Computed values

Crystal, System, Theory, Remark, Result
amorphous Si3N4 surface with 4.3 NH2 nm⁻² and 4.3 NH nm⁻², "dichlorobis(cyclopentadienyl)hafnium adsorbed on a full inhibitor layer of acetic acid (bound by AcOH + NH2* → C2H3O2* + NH3; 4.3 per nm²), less one molecule per cell,, simulation cell cross-section 1.16 nm²", transition-state theory on HSE06-D3(BJ)//r²SCAN+rVV10, not checked against measurements; one patch of a glass that a learned potential made; the slab has a lower form; with estimated vibrations, Arrhenius Ea for molecular desorption at 250 °C 1.00 eV; log10 of the first-order rate constant for molecular desorption in s⁻¹ at 150 °C 5.7; log10 of the first-order rate constant for molecular desorption in s⁻¹ at 250 °C 8.0; log10 of the first-order rate constant for molecular desorption in s⁻¹ at 350 °C 9.6
bare Ru(0001), "tricarbonyl(trimethylenemethane)ruthenium adsorbed on a full inhibitor layer of iodoethane (bound by EtI → C2H4* + I* + ½ H2; 2.5 per nm²), less one molecule per cell,, 1.57 nm² cell", transition-state theory on rev-vdW-DF2//r²SCAN+rVV10, "not checked against measurements; the inhibitors move aside, over an unknown barrier; with estimated vibrations", Arrhenius Ea for molecular desorption at 250 °C 2.92 eV; log10 of the first-order rate constant for molecular desorption in s⁻¹ at 150 °C -16.6; log10 of the first-order rate constant for molecular desorption in s⁻¹ at 250 °C -9.9; log10 of the first-order rate constant for molecular desorption in s⁻¹ at 350 °C -5.4
amorphous HfO2 with 6.7 OH per nm², "tricarbonyl(trimethylenemethane)ruthenium adsorbed on a full inhibitor layer of bis(dimethylamino)dimethylsilane (bound by SiMe2(NMe2)2 + H* → SiC4H12N* + C2H7N; 1.7 per nm²), less one molecule per cell,, 1.19 nm² cell", transition-state theory on optB88-vdW//r²SCAN+rVV10, not checked against measurements; one patch of a glass that a learned potential made; with estimated vibrations, Arrhenius Ea for molecular desorption at 250 °C 1.03 eV; log10 of the first-order rate constant for molecular desorption in s⁻¹ at 150 °C 4.8; log10 of the first-order rate constant for molecular desorption in s⁻¹ at 250 °C 7.2; log10 of the first-order rate constant for molecular desorption in s⁻¹ at 350 °C 8.8
amorphous SiO2 surface with an OH density of 4.1 nm⁻², "Si2Cl6 adsorbed, simulation cell cross-section 1.45 nm²", transition-state theory on HSE06-D3(BJ)//r²SCAN+rVV10, not checked against measurements; one patch of a glass that a learned potential made; the slab has a lower form, Arrhenius Ea for molecular desorption at 250 °C 0.86 eV; log10 of the first-order rate constant for molecular desorption in s⁻¹ at 150 °C 6.8; log10 of the first-order rate constant for molecular desorption in s⁻¹ at 250 °C 8.8; log10 of the first-order rate constant for molecular desorption in s⁻¹ at 350 °C 10.1; log10 of the first-order rate constant for molecular desorption in s⁻¹ at 450 °C 11.0
amorphous Al2O3 surface with an OH density of 7.2 nm⁻², "SnCl4 adsorbed, simulation cell cross-section 1.11 nm²", transition-state theory on ωB97M-V//r²SCAN+rVV10, not checked against measurements; one patch of a glass that a learned potential made; the slab has a lower form, Arrhenius Ea for molecular desorption at 250 °C 1.53 eV; log10 of the first-order rate constant for molecular desorption in s⁻¹ at 150 °C -0.5; log10 of the first-order rate constant for molecular desorption in s⁻¹ at 250 °C 3.0; log10 of the first-order rate constant for molecular desorption in s⁻¹ at 350 °C 5.4; log10 of the first-order rate constant for molecular desorption in s⁻¹ at 450 °C 7.0
clean (110) facet of Mo, "MoO2Cl2 adsorbed on a full inhibitor layer of benzenethiol (bound by PhSH → C6H5* + S* + ½ H2; 2.0 per nm²), simulation cell cross-section 1.54 nm²", transition-state theory on r²SCAN+rVV10, not checked against measurements; with estimated vibrations, Arrhenius Ea for molecular desorption at 400 °C 2.07 eV; log10(ν_des / s⁻¹) for desorption of the intact molecule at 400 °C 18.2; log10 of the first-order rate constant for molecular desorption in s⁻¹ at 250 °C -1.8; log10 of the first-order rate constant for molecular desorption in s⁻¹ at 400 °C 2.7; log10 of the first-order rate constant for molecular desorption in s⁻¹ at 550 °C 5.5
clean (110) facet of W, "Mo(CO)6 adsorbed on a full inhibitor layer of 1,3-dimethylimidazol-2-ylidene (bound by IMe → C5H7N2* + ½ H2; 3.4 per nm²), less one molecule per cell,, simulation cell cross-section 1.48 nm²", transition-state theory on r²SCAN+rVV10, not checked against measurements; the adsorbed molecule has taken so much charge that it has all but reacted; with estimated vibrations, Arrhenius Ea for molecular desorption at 250 °C 4.57 eV; log10(ν_des / s⁻¹) for desorption of the intact molecule at 250 °C 19.5; log10 of the first-order rate constant for molecular desorption in s⁻¹ at 150 °C -34.9; log10 of the first-order rate constant for molecular desorption in s⁻¹ at 250 °C -24.5; log10 of the first-order rate constant for molecular desorption in s⁻¹ at 350 °C -17.5
amorphous TiO2 surface with an OH density of 4.1 nm⁻², "bis(ethylcyclopentadienyl)ruthenium adsorbed on a full inhibitor layer of acetylacetone (enol) (bound by Hacac + OH* → C5H7O2* + H2O; 2.0 per nm²), simulation cell cross-section 1.46 nm²", transition-state theory on r²SCAN+rVV10, not checked against measurements; one patch of a glass that a learned potential made; with estimated vibrations, Arrhenius Ea for molecular desorption at 250 °C 1.01 eV; log10(ν_des / s⁻¹) for desorption of the intact molecule at 250 °C 18.2; log10 of the first-order rate constant for molecular desorption in s⁻¹ at 150 °C 6.2; log10 of the first-order rate constant for molecular desorption in s⁻¹ at 250 °C 8.5; log10 of the first-order rate constant for molecular desorption in s⁻¹ at 350 °C 10.1
bare C54 TiSi2(001) surface, "MoO2Cl2 adsorbed on a full inhibitor layer of trimethoxy(propyl)silane (bound by Si(nPr)(OMe)3 → SiC5H13O2* + CH3O*; 1.3 per nm²), simulation cell cross-section 1.57 nm²", transition-state theory on r²SCAN+rVV10, not checked against measurements; the slab has a lower form; with estimated vibrations, Arrhenius Ea for molecular desorption at 400 °C 4.79 eV; log10(ν_des / s⁻¹) for desorption of the intact molecule at 400 °C 19.2; log10 of the first-order rate constant for molecular desorption in s⁻¹ at 250 °C -27.0; log10 of the first-order rate constant for molecular desorption in s⁻¹ at 400 °C -16.7; log10 of the first-order rate constant for molecular desorption in s⁻¹ at 550 °C -10.1
amorphous MoO3 with 4.1 OH per nm² (a model of molybdenum's native oxide), "acetic acid adsorbed, 1.46 nm² cell", transition-state theory on optB88-vdW//r²SCAN+rVV10, not checked against measurements; one patch of a glass that a learned potential made, Arrhenius Ea for molecular desorption at 250 °C 1.05 eV; log10 of the first-order rate constant for molecular desorption in s⁻¹ at 150 °C 5.0; log10 of the first-order rate constant for molecular desorption in s⁻¹ at 250 °C 7.4; log10 of the first-order rate constant for molecular desorption in s⁻¹ at 350 °C 9.0; log10 of the first-order rate constant for molecular desorption in s⁻¹ at 450 °C 10.2
amorphous WO3 with 4.1 OH/nm² (model of the native oxide on W), "tricarbonyl(2,3-dimethylbutadiene)ruthenium adsorbed, simulation cell cross-section 1.46 nm²", transition-state theory on rev-vdW-DF2//r²SCAN+rVV10, not checked against measurements; one patch of a glass that a learned potential made, Arrhenius Ea for molecular desorption at 250 °C 0.59 eV; log10 of the first-order rate constant for molecular desorption in s⁻¹ at 150 °C 11.2; log10 of the first-order rate constant for molecular desorption in s⁻¹ at 250 °C 12.6
amorphous Ta2O5 surface with an OH density of 4.7 nm⁻², "MoCl5 adsorbed on a full inhibitor layer of ethanol (bound by EtOH + OH* → C2H5O* + H2O; 4.7 per nm²), less one molecule per cell,, simulation cell cross-section 1.27 nm²", transition-state theory on optB88-vdW//r²SCAN+rVV10, not checked against measurements; it binds more strongly between the inhibitors; one patch of a glass that a learned potential made; rates may be too high at low temperature; the slab has a lower form; with estimated vibrations, Arrhenius Ea for molecular desorption at 400 °C 1.06 eV; log10 of the first-order rate constant for molecular desorption in s⁻¹ at 250 °C 6.7; log10 of the first-order rate constant for molecular desorption in s⁻¹ at 400 °C 9.0; log10 of the first-order rate constant for molecular desorption in s⁻¹ at 550 °C 10.4
Cu2O(100) slab with 5.6 bridge-bonded OH per nm² (native Cu oxide model), "tricarbonyl(trimethylenemethane)ruthenium adsorbed on a full inhibitor layer of acetylacetone (enol) (bound by Hacac + OH* → C5H7O2* + H2O; 2.8 per nm²), less one molecule per cell,, simulation cell cross-section 1.43 nm²", transition-state theory on r²SCAN+rVV10, not checked against measurements; with estimated vibrations, Arrhenius Ea for molecular desorption at 250 °C 0.53 eV; log10(ν_des / s⁻¹) for desorption of the intact molecule at 250 °C 17.6; log10 of the first-order rate constant for molecular desorption in s⁻¹ at 150 °C 11.2; log10 of the first-order rate constant for molecular desorption in s⁻¹ at 250 °C 12.5
"hydroxylated monoclinic ZrO2(-111), with 4.5 bridging OH per nm²", "MoO2Cl2 adsorbed on a full inhibitor layer of butanethiol (bound by BuSH + OH* → C4H9S* + H2O; 3.0 per nm²), less one molecule per cell,, 1.33 nm² cell", transition-state theory on r²SCAN+rVV10, not checked against measurements; with estimated vibrations, Arrhenius Ea for molecular desorption at 400 °C 2.31 eV; log10(ν_des / s⁻¹) for desorption of the intact molecule at 400 °C 18.7; log10 of the first-order rate constant for molecular desorption in s⁻¹ at 250 °C -3.6; log10 of the first-order rate constant for molecular desorption in s⁻¹ at 400 °C 1.4; log10 of the first-order rate constant for molecular desorption in s⁻¹ at 550 °C 4.5
clean (111) facet of Cu, "MoCl5 adsorbed on a full inhibitor layer of acetylacetone (enol) (bound by Hacac → C5H7O2* + ½ H2; 2.7 per nm²), less one molecule per cell,, simulation cell cross-section 1.48 nm²", transition-state theory on optB88-vdW//r²SCAN+rVV10, not checked against measurements; with estimated vibrations, Arrhenius Ea for molecular desorption at 400 °C 3.12 eV; log10 of the first-order rate constant for molecular desorption in s⁻¹ at 250 °C -12.4; log10 of the first-order rate constant for molecular desorption in s⁻¹ at 400 °C -5.7; log10 of the first-order rate constant for molecular desorption in s⁻¹ at 550 °C -1.4
pristine TiN(100), "tricarbonyl(cycloheptatriene)molybdenum adsorbed, simulation cell cross-section 1.16 nm²", transition-state theory on optB88-vdW//r²SCAN+rVV10, not checked against measurements; the adsorbed molecule has a nearly broken bond, Arrhenius Ea for molecular desorption at 250 °C 2.06 eV; log10 of the first-order rate constant for molecular desorption in s⁻¹ at 150 °C -5.2; log10 of the first-order rate constant for molecular desorption in s⁻¹ at 250 °C -0.4; log10 of the first-order rate constant for molecular desorption in s⁻¹ at 350 °C 2.7; log10 of the first-order rate constant for molecular desorption in s⁻¹ at 450 °C 5.0
pristine NiAl(110), "Mo(CO)6 adsorbed, simulation cell cross-section 0.92 nm²", transition-state theory on r²SCAN+rVV10, not checked against measurements, Arrhenius Ea for molecular desorption at 250 °C 0.87 eV; log10(ν_des / s⁻¹) for desorption of the intact molecule at 250 °C 19.3; log10 of the first-order rate constant for molecular desorption in s⁻¹ at 150 °C 8.9; log10 of the first-order rate constant for molecular desorption in s⁻¹ at 250 °C 10.9; log10 of the first-order rate constant for molecular desorption in s⁻¹ at 350 °C 12.2; log10 of the first-order rate constant for molecular desorption in s⁻¹ at 450 °C 13.2
clean (111) facet of Pt, "dicarbonyl(cyclopentadienyl)(ethyl)ruthenium adsorbed, simulation cell cross-section 1.07 nm²", transition-state theory on rev-vdW-DF2//r²SCAN+rVV10, this method missed its lab check on desorption; its electronic state is in doubt, Arrhenius Ea for molecular desorption at 250 °C 2.07 eV; log10 of the first-order rate constant for molecular desorption in s⁻¹ at 150 °C -5.3; log10 of the first-order rate constant for molecular desorption in s⁻¹ at 250 °C -0.6; log10 of the first-order rate constant for molecular desorption in s⁻¹ at 350 °C 2.6; log10 of the first-order rate constant for molecular desorption in s⁻¹ at 450 °C 4.9
"AlN(0001) with every outermost Al atom capped, 75% by NH2 and 25% by NH3", "MoCl5 adsorbed, simulation cell cross-section 1.00 nm²", transition-state theory on HSE06-D3(BJ)//r²SCAN+rVV10, not checked against measurements; includes a surface proton's move; the polar slab has an unscreened field, Arrhenius Ea for molecular desorption at 250 °C 1.63 eV; log10 of the first-order rate constant for molecular desorption in s⁻¹ at 150 °C 0.1; log10 of the first-order rate constant for molecular desorption in s⁻¹ at 250 °C 3.9; log10 of the first-order rate constant for molecular desorption in s⁻¹ at 350 °C 6.4; log10 of the first-order rate constant for molecular desorption in s⁻¹ at 450 °C 8.2
pristine Si0.5Ge0.5(100) with tilted dimers in a p(2×2) arrangement, "SiH3Cl adsorbed, simulation cell cross-section 1.22 nm²", transition-state theory on r²SCAN+rVV10, not checked against measurements; one random arrangement of the alloy, Arrhenius Ea for molecular desorption at 250 °C 0.36 eV; log10(ν_des / s⁻¹) for desorption of the intact molecule at 250 °C 15.2; log10 of the first-order rate constant for molecular desorption in s⁻¹ at 150 °C 10.8; log10 of the first-order rate constant for molecular desorption in s⁻¹ at 250 °C 11.7; log10 of the first-order rate constant for molecular desorption in s⁻¹ at 350 °C 12.2; log10 of the first-order rate constant for molecular desorption in s⁻¹ at 450 °C 12.6
clean (0001) facet of Co, "bis(ethylcyclopentadienyl)ruthenium adsorbed on a full inhibitor layer of 3-hexyne (bound by hexyne → C6H9* + ½ H2; 3.4 per nm²), less one molecule per cell,, simulation cell cross-section 1.47 nm²", transition-state theory on rev-vdW-DF2//r²SCAN+rVV10, not checked against measurements; with estimated vibrations, Arrhenius Ea for molecular desorption at 250 °C 0.61 eV; log10 of the first-order rate constant for molecular desorption in s⁻¹ at 150 °C 11.0; log10 of the first-order rate constant for molecular desorption in s⁻¹ at 250 °C 12.4